Simulation summary

| formula | space group | case | method | result | observed |
|---|---|---|---|---|---|
| Al2As3Ga2Sb | Pm, #6 | - | LDA | Voigt–Reuss–Hill shear modulus 41.03 GPa; VRH Young's modulus 102.7 GPa; VRH Poisson's ratio 0.251; Vickers hardness (empirical model) 6.196 GPa; polycrystalline longitudinal sound velocity 5.102 km s⁻¹ | - |
| Hg6SeS2Te3 | P31m | - | PET-OMat-S (machine-learned potential) | Voigt–Reuss–Hill shear modulus 12.27 GPa; VRH Young's modulus 33.28 GPa; c11 55.86 GPa; c12 32.57 GPa; c13 25.49 GPa; c33 68.43 GPa | - |
| hcp nickel | - | - | MACE-MPA-0 (machine-learned potential) | Voigt–Reuss–Hill shear modulus 83.72 GPa; VRH Young's modulus 220.9 GPa; ΔE vs. FCC 14.81 meV/atom; VRH Poisson's ratio 0.319; polycrystalline longitudinal sound velocity 5.937 km s⁻¹; polycrystalline transverse sound velocity 3.059 km s⁻¹ | Ni (Fm-3m): shear modulus 76 GPa (electroformed), Young's modulus 200 GPa (annealed), longitudinal speed of sound 5850 m/s; Ni (fcc, Fm-3m): Poisson's ratio 0.31, transverse speed of sound 3105 m/s (polycrystal) |
| MoSSe | P3m1, #156 | - | PBE+D3(BJ) | Voigt–Reuss–Hill shear modulus 43.03 GPa; VRH Young's modulus 103.7 GPa; c11 207.2 GPa; c12 46.63 GPa; c13 12.16 GPa | - |
| Hg2MgSe4Zn | C2, #5 | - | SevenNet-l3i5 (machine-learned potential) | Voigt–Reuss–Hill shear modulus 15.28 GPa; VRH Young's modulus 41.15 GPa; Γ-point frequency of the computational cell's topmost phonon branch 274.5 cm⁻¹; energy relative to the ordered Pmm2 structure 5.673 meV/atom; VRH Poisson's ratio 0.346; polycrystalline longitudinal sound velocity 3.300 km s⁻¹ | - |
| silver oxide | P-3m1, #164 | same cell size and shape as Ag2F | PET-OMat-S (machine-learned potential) | Voigt–Reuss–Hill shear modulus 21.63 GPa; VRH Young's modulus 57.08 GPa; c11 100.1 GPa; c12 45.64 GPa; c13 27.04 GPa; c33 81.23 GPa | - |
| GeO4Te | Cmmm, #65 | - | SevenNet-l3i5 (machine-learned potential) | Voigt–Reuss–Hill shear modulus 73.62 GPa; VRH Young's modulus 194.2 GPa | - |
| CoFeMn2 | Fm-3m, #225 | - | MACE-MPA-0 (machine-learned potential) | Voigt–Reuss–Hill shear modulus 89.09 GPa; VRH Young's modulus 223.1 GPa; c11 209.4 GPa; c12 120.2 GPa; c44 141.1 GPa; VRH Poisson's ratio 0.252 | - |